{"compound": "LiLa2AsO6", "space_group": "C2/m", "method": "r2SCAN+SOC", "bandgap (r2SCAN, SOC included) [eV]": 4.38}